At the PBEsol on r²SCAN+rVV10 geometries level, silicon substituted on the hafnium site at the 180° domain wall on (010) in ferroelectric Pca2_1 HfO₂ (tetragonal pattern retained, polar layers in registry, +1% biaxial strain perpendicular to the polar axis, charge state 0, defect at fractional (0, 0, 0) of the non-polar parent, 53 Å² of wall area per defect) (remark: not checked against measurements; the wall slides freely from some places; the wall is held partway through a step, so it depends on the defects' spacing) shows a binding energy of the defect to the domain wall, positive for attraction of 0.781 eV.

At the r²SCAN ΔSCF level, Y on Hf's site next to a vacancy of O in monoclinic HfO2 (space group P21/c) (charge -1, on the O site with 3 Hf at 2.04 to 2.14 Å, atom: O with 2 Hf at 1.99 to 2.09 Å and 1 Y at 2.16 Å, 2.2 Å from the defect) (remark: such values missed their lab check) shows a ΔE_B(O 1s) relative to the same site in the perfect lattice of -0.60 eV, a ΔE_B(O 1s) relative to the perfect-crystal O site average of -0.84 eV, an O 1s initial-state CLS vs. the equivalent site in defect-free bulk of -0.60 eV and a ΔE_B(O 1s) due to final-state effects (vs. the same site in the pristine host) of 0.00 eV.

At the r²SCAN on HSE06 geometries level, O on C's site next to S on C's site in 4H-SiC (space group P63mc) (4H polytype, charge +1, spin 1/2, on the hexagonal site of C and the hexagonal site of C, about C1 symmetry, nucleus: Si with 3 C at 1.83 to 1.85 Å and 1 S at 2.18 Å, 3.05 Å from the atom with the most spin) (remark: probably depends on the cell's size; sensitive to the k-mesh; rough, as it's sensitive to the k-mesh; the isotropic part lacks core polarization) shows a ²⁹Si isotropic hyperfine coupling constant of -13.6 MHz and an anisotropic ²⁹Si hyperfine constant b (A∥ = a + 2b) of -5.44 MHz.

At the DFT-HSE06 level, Zn substituting for In neighboring N substituting for O (ZnIn–NO) in c-diindium trioxide (charge +2, spin 1, on the In site with 6 O at a mean 2.19 Å, about C1 symmetry, nucleus: O with 1 N at 1.26 Å, 1.26 Å from the atom with the most spin) shows a ¹⁷O A-tensor eigenvalue of smallest magnitude of 25.2 MHz, a principal component of A(¹⁷O) with the second-largest magnitude of -45.4 MHz, a ¹⁷O principal hyperfine coupling constant (largest in magnitude) of -61.7 MHz and a core-polarisation term of the isotropic ¹⁷O HFCC of 42.8 MHz.

According to DFT-r2SCAN, CdTe (F-43m) with P on 3.12% of the Te sites (4.5×10²⁰ cm⁻³) (periodic array of neutral dopants, at the undoped r2SCAN+rVV10 lattice, no spin-orbit coupling) (remark: not checked against measurements) has a M_rms·V_cell for dopant scattering of holes (q = 0.48 Å⁻¹, states 0.18 eV from E_v) of 47 eV Å³.

At the r²SCAN+rVV10 level, a rearranged form of bare monoclinic ZrO2(001), after replacing 8.4 O per nm² by S (cell area 1.07 nm²) (remark: a rebuilt layer, which a real surface needn't reach) shows a mean Bader charge of added S bonded to 3 Zr of -1.13 e and a mean S-Zr bond length for added S bonded to 3 Zr of 2.617 Å.

According to rev-vdW-DF2, the band of the Hf-O stretch of O bonded to Hf and Y (one mode per cell) at the reacting site after the step Y-O-H* + HfCl4 → Y-O-HfCl3* + HCl (earlier: YCp3 binds at O-H and loses Cp as CpH, then H2O replaces the grafted group's Cp with OH, releasing CpH (twice)) on α-cristobalite SiO2(101) with 4.9 single silanols per nm² (1.6 nm² cell) (remark: such values missed their lab check in r2SCAN+rVV10; one OH had gained or lost an atom beforehand, which the equation doesn't show; the product may have lower forms) has a harmonic frequency of 810 cm⁻¹.

According to r²SCAN on r²SCAN+rVV10 geometries, a Ta atom (bonded to 5 Cl, and to As of the surface) of intact adsorbed TaCl5 on bare GaAs(110) (coverage 0.74 per nm²) has a ground-state partial charge on Ta from Bader analysis of 2.40 e.

According to HSE06 on r²SCAN geometries, a Ga atom (with a share of the trapped electrons; neighbours O at 1.90, 1.93 and 1.94 Å; nearest metal Ga at 2.63 Å; 1.68 Å from the defect) at an O vacancy (charge 0; the missing O was bonded to 3 Ga; nearest metals Ga at 1.6 Å, Ga at 1.7 Å, Ga at 2.3 Å, Ga at 3.2 Å and Ga at 3.3 Å) in gallium zinc oxide (amorphous, 5 Ga per 1 Zn) (remark: such values missed their lab check; a learned potential made the glass; includes a lasting rearrangement of the glass) has a ⁷¹Ga QCC (C_Q) of -16.5 MHz and an electric-field-gradient (EFG) asymmetry η of 0.38.

At the r²SCAN with a full core hole level, a hydroxyl's O at interstitial H (charge +1) in a-InGaZnO₄ at a low density of 5.53 g/cm³ (remark: such values missed their lab check; a learned potential made the glass; some sites aren't minima in HSE06; some sites include a lasting rearrangement of the glass) shows a mean O K-edge absorption centroid energy of the 4 O atoms bonded to 1 In and 1 Ga (window 528–548 eV, broadening 1 eV, energy scale calibrated to the measured peak of ZnO) of 539.45 eV, a centroid of the O K-edge X-ray absorption spectrum between 528 and 548 eV, broadened by 1 eV, aligned to the experimental peak of ZnO and averaged over the 3 sites where O is coordinated by 1 In, 1 Ga and 1 Zn of 539.57 eV, a shift in the O K-edge absorption threshold from that of the same atom with no defect, average of 37 sites of 1.76 eV, an O K-edge absorption onset shift relative to the same atom without the defect, minimum over 37 sites of 1.02 eV, a shift in the O K-edge onset energy relative to the same atom in the defect-free structure, highest value among 37 sites of 2.71 eV and a variability (1 SD) of the O K-edge absorption threshold shift across 37 sites of 0.37 eV.

According to binary-encounter-Bethe (BEB) theory on G0W0 levels//ωB97X-D3(BJ), gaseous AlMe3(NH3) (name: amminetrimethylaluminium) (remark: not checked against measurements) has an electron impact energy at maximum σ_ion of 67 eV.

At the DFT-r2SCAN level, an unsupported (110) film with a thickness of 2.94 nm, made of moly disilicide (space group I4/mmm) (slab of 13 atomic layers, ordered F adlayer (5.6 atoms/nm²) on the top surface, 300 K, transport along [11̄1̄]) (remark: not checked against measurements) shows a width-normalised Sharvin conductance G_Sh/W of 7.16 G₀/nm, an area-specific ballistic conductance G_bal/A of 0.188 ×10¹⁵ S/m², a ballistic conductance per unit area relative to bulk of 1.39, a conductivity relative to bulk at the same constant relaxation time of 0.885 and a ballistic conductance normalised by that of the bare film for the same transport direction of 0.887.

At the rev-vdW-DF2 level, SiH₃N(C(CH₃)(NCH(CH₃)₂))(CH(CH₃)₂)* → SiH₂N(C(CH₃)(NCH(CH₃)₂))(CH(CH₃)₂)* + H* on Cu(111) shows a transition-state Si–H bond length for the bond being broken of 1.93 Å, a ν_imag of the transition state (magnitude, slab frozen) of 555 cm⁻¹, a q_Bader(ads) at the TS of -0.13 e and a change in forward activation energy on including zero-point energy of -0.07 eV.

At the PBEsol + harmonic transition-state theory on rescaled r²SCAN geometries and vibrations level, Cl migration by the interstitial mechanism in PtAl2 (space group Fm-3m) (at rest Cl takes a site of Pt and pushes that atom out, under 1 bar of Cl2, as if the solution stayed dilute and no compound formed) (remark: not checked against measurements; the lowest interstitial has a host atom off its site, which may take a high barrier to reach; in the undisturbed crystal it would dissolve less, bind to vacancies much more strongly and perhaps move faster; an unconverged hop may be higher; reaching this path from the most stable site may cost more) shows a log₁₀ of the permeability Φ (atoms m⁻¹ s⁻¹) at 100 °C of -15.1, a log₁₀ of the permeability Φ (atoms m⁻¹ s⁻¹) at 400 °C of -0.2 and a log₁₀ of the permeability Φ (atoms m⁻¹ s⁻¹) at 800 °C of 6.8.

According to rev-vdW-DF2//r²SCAN+rVV10, the etch step COF2(g) → COF (on 1 Ge) + F (on 1 Ge) (COF2 breaking its C-F bond) on bare Ge(100) slab with p(2×2) dimer buckling (in-plane cell area of 1.28 nm²) (remark: not checked against measurements; the path starts from an adduct; the saddle covers only a later part of the step; the saddle covers only part of the step) has a reverse activation barrier of 1.47 eV.

According to a mean-field microkinetic model on rev-vdW-DF2 (worse than guessing on published processes), thermal ALD of HfSi on Si-terminated HfSi(210) (axes b < c < a) from HfCp2Cl2, then SiHCl3, then H2 (doses: 10 Pa for 2 s then 100 Pa for 10 s then 100 Pa for 10 s, with 5 s purges) (remark: this model missed its lab check; the model has no sink for the precursor's carbon, so any that stays limits growth; some by-products' volatility is assumed; no growth of HfSi, with solid HfC favoured; that may be false, as this functional puts deposition too far uphill; the amount may depend on the film's assumed reach) has a net GPC (Hf, 200 °C) of 0.00 atoms/nm² and a net GPC (Si, 200 °C) of 0.00 atoms/nm².